Crystal, Space group, Method, Energy above the ground-state hull [meV atom⁻¹], Crystal binding energy relative to isolated atoms [eV per atom], Density [g/cm3]
tetragonal NaCaHCl2, #129, r²SCAN, 20, 3.49, 2.35